DFT results

crystal; system; theory; remark; pair interaction energy at an interatomic distance of 1.3 Å [eV]; pair interaction energy at an interatomic distance of 1.4 Å [eV]; pair interaction energy at an interatomic distance of 1.5 Å [eV]; pair interaction energy at an interatomic distance of 1.6 Å [eV]; pair interaction energy at an interatomic distance of 1.8 Å [eV]; pair interaction energy at an interatomic distance of 2 Å [eV]
isolated system of one neutral manganese atom and one neutral gold atom; state: lowest found, energy reference: free atoms; scalar-relativistic r2SCAN; not checked against measurements; 41.43; 26.34; 16.63; 9.784; 2.068; -1.175